Relaxed structures from a DFT study of the etch step (*O)SiF2(CH3) + H2O(g) → *OH + SiF2(CH3)(OH)(g) (H2O breaking the last Si-O back bond) on α-cristobalite SiO2(101) with 4.9 single silanols per nm²

They can include metastable forms, forms that only their symmetry keeps from distorting, and reference structures, such as a clean host or a free molecule. Many lattices were held, and may come from another functional. Learned potentials proposed many of the starting structures, and made any amorphous part.

A slab (1 C, 2 F, 20 H, 65 O and 33 Si atoms), relaxed in r2SCAN+rVV10 with the first 40 atoms held:
121
Lattice="12.8567 0 0 -2.0524 12.6918 0 0 0 25" pbc="T T F"
H 7.08 2.814 6
H 3.353 5.987 6
H -0.375 9.16 6
H 8.755 12.333 6
H 1.73 0.184 6.474
H 10.859 3.357 6.474
H 7.132 6.53 6.474
H 3.405 9.703 6.474
O 5.86 1.102 7.332
O 2.133 4.275 7.332
O 11.262 7.448 7.332
O 7.535 10.621 7.332
Si 6.589 2.542 7.355
Si 2.862 5.715 7.355
Si -0.866 8.888 7.355
Si 8.264 12.061 7.355
Si 2.254 0.295 7.843
O 9.267 0.518 7.774
Si 11.383 3.467 7.843
O 5.539 3.691 7.774
Si 7.656 6.64 7.843
O 1.812 6.864 7.774
Si 3.929 9.813 7.843
O 10.941 10.037 7.774
O 0 2.816 7.898
O 9.129 5.989 7.898
O 5.402 9.162 7.898
O 1.675 12.335 7.898
Si 5.232 0.017 8.345
O 2.383 1.84 8.29
Si 1.505 3.19 8.345
O 11.512 5.013 8.29
Si 10.634 6.363 8.345
O 7.785 8.186 8.29
Si 6.907 9.536 8.345
O 4.058 11.358 8.29
O 7.806 2.577 8.414
O 4.078 5.75 8.414
O 0.351 8.923 8.414
O 9.481 12.096 8.414
Si 9.109 1.722 8.848
Si 1.646 8.064 8.847
O 10.409 2.679 8.864
Si 5.378 4.892 8.855
O 6.68 5.849 8.865
O 2.955 9.015 8.869
Si 10.779 11.238 8.853
O -0.773 12.191 8.865
O 5.268 0.629 9.838
O 1.54 3.836 9.822
O 10.673 7.016 9.817
O 6.909 10.147 9.843
O 8.939 1.155 10.348
O 1.405 7.469 10.329
O 10.557 10.671 10.347
O 5.192 4.327 10.36
O 0.125 2.136 11.224
O 9.179 5.366 11.2
Si 9.988 6.77 11.25
Si 4.605 0.385 11.287
Si 0.882 3.567 11.265
O 5.468 8.529 11.339
Si 6.277 9.933 11.311
O 1.742 11.679 11.276
O 3.599 1.611 11.601
O -0.157 4.756 11.609
O 8.982 7.983 11.584
O 5.285 11.163 11.653
Si 9.436 1.402 11.87
Si 5.67 4.527 11.897
Si 1.906 7.662 11.852
Si 11.073 10.852 11.873
O 3.373 7.012 12.024
O -0.317 10.206 12.036
O 10.895 0.769 12.127
O 7.149 3.926 12.132
O 9.56 2.972 12.23
O 2.056 9.22 12.24
O 5.77 6.092 12.296
O -1.645 12.414 12.272
O 5.759 0.402 12.425
Si 12.45 1.111 12.373
O 2.044 3.597 12.392
Si 8.693 4.328 12.351
O 11.143 6.751 12.384
Si 4.884 7.437 12.385
O 7.446 9.942 12.429
Si 1.215 10.6 12.373
Si 3.361 2.727 12.75
Si -0.396 5.886 12.745
O 8.362 0.664 12.82
O 4.63 3.726 12.846
O 0.874 6.888 12.833
Si 8.772 9.073 12.77
O 10.035 10.081 12.844
Si 5.078 12.315 12.771
O -0.178 1.816 13.826
O 8.918 5.031 13.808
O 1.425 11.234 13.846
O 4.866 8.05 13.897
H 0.724 1.76 14.175
O 3.014 1.995 14.165
H 9.82 4.985 14.157
O -0.735 5.174 14.171
H 8.705 7.379 14.232
O 8.501 8.321 14.18
O 4.935 11.647 14.236
H 3.399 1.123 14.317
H -0.4 4.279 14.307
H 5.684 8.355 14.313
H 1.922 10.643 14.462
H 3.504 8.982 14.77
O 2.832 9.432 15.319
Si 5.676 11.382 15.643
F 7.064 12.145 15.65
H 2.296 8.719 15.681
F 6.048 9.834 15.699
H 6.441 0.218 17.029
H 3.727 11.264 17.066
C 4.649 11.849 17.075
H 5.173 11.666 18.016

A slab (1 C, 2 F, 20 H, 65 O and 33 Si atoms), relaxed in r2SCAN+rVV10 with the first 40 atoms held:
121
Lattice="12.8567 0 0 -2.0524 12.6918 0 0 0 25" pbc="T T F"
H 7.08 2.814 6
H 3.353 5.987 6
H -0.375 9.16 6
H 8.755 12.333 6
H 1.73 0.184 6.474
H 10.859 3.357 6.474
H 7.132 6.53 6.474
H 3.405 9.703 6.474
O 5.86 1.102 7.332
O 2.133 4.275 7.332
O 11.262 7.448 7.332
O 7.535 10.621 7.332
Si 6.589 2.542 7.355
Si 2.862 5.715 7.355
Si -0.866 8.888 7.355
Si 8.264 12.061 7.355
Si 2.254 0.295 7.843
O 9.267 0.518 7.774
Si 11.383 3.467 7.843
O 5.539 3.691 7.774
Si 7.656 6.64 7.843
O 1.812 6.864 7.774
Si 3.929 9.813 7.843
O 10.941 10.037 7.774
O 0 2.816 7.898
O 9.129 5.989 7.898
O 5.402 9.162 7.898
O 1.675 12.335 7.898
Si 5.232 0.017 8.345
O 2.383 1.84 8.29
Si 1.505 3.19 8.345
O 11.512 5.013 8.29
Si 10.634 6.363 8.345
O 7.785 8.186 8.29
Si 6.907 9.536 8.345
O 4.058 11.358 8.29
O 7.806 2.577 8.414
O 4.078 5.75 8.414
O 0.351 8.923 8.414
O 9.481 12.096 8.414
Si 9.11 1.724 8.844
O 10.409 2.68 8.864
Si 5.378 4.892 8.857
O 6.68 5.849 8.865
Si 1.645 8.065 8.851
O 2.956 9.013 8.869
Si 10.779 11.238 8.852
O -0.773 12.192 8.866
O 5.272 0.628 9.839
O 1.539 3.835 9.822
O 10.668 7.019 9.815
O 6.911 10.138 9.847
O 8.948 1.149 10.344
O 1.393 7.489 10.337
O 10.559 10.669 10.347
O 5.195 4.322 10.36
O 0.113 2.14 11.223
O 9.164 5.378 11.198
Si 9.983 6.776 11.248
Si 4.604 0.372 11.284
Si 0.878 3.568 11.264
Si 6.28 9.931 11.317
O 1.76 11.654 11.263
O 5.475 8.527 11.364
O 3.588 1.589 11.598
O -0.162 4.755 11.603
O 8.982 7.995 11.583
O 5.293 11.169 11.648
Si 9.44 1.412 11.862
Si 5.663 4.518 11.901
Si 1.898 7.661 11.864
Si 11.081 10.856 11.87
O 3.366 7.006 12.001
O -0.312 10.211 12.039
O 10.893 0.772 12.149
O 7.146 3.924 12.14
O 9.563 2.982 12.211
Si 8.689 4.335 12.349
O 5.756 6.082 12.302
O 2.051 9.212 12.284
O -1.643 12.419 12.264
O 5.758 0.399 12.425
Si 12.453 1.115 12.374
O 2.039 3.584 12.391
O 11.136 6.752 12.381
Si 4.869 7.428 12.393
O 7.45 9.956 12.437
Si 1.221 10.602 12.383
Si 3.354 2.707 12.748
Si -0.406 5.882 12.743
O 8.363 0.679 12.814
O 4.627 3.703 12.841
O 0.869 6.872 12.834
Si 8.779 9.082 12.77
O 10.035 10.099 12.845
Si 5.083 12.323 12.762
O -0.169 1.806 13.834
O 8.927 5.025 13.808
O 1.42 11.284 13.834
O 4.824 8.024 13.907
H 9.841 4.999 14.133
H 0.741 1.769 14.165
O 2.997 1.97 14.157
O -0.778 5.159 14.156
H 8.709 7.398 14.247
O 8.521 8.343 14.187
O 4.982 11.66 14.233
H 3.365 1.087 14.3
H -0.404 4.284 14.317
H 5.628 8.352 14.332
H 1.91 10.72 14.483
H 3.436 9.003 14.82
H 8.067 11.968 14.774
O 2.772 9.506 15.325
F 6.06 9.765 15.624
Si 5.85 11.346 15.553
H 9.383 0.59 15.696
C 7.46 12.198 15.655
H 3.149 9.633 16.201
H 8.011 11.878 16.544
F 4.924 11.658 16.802
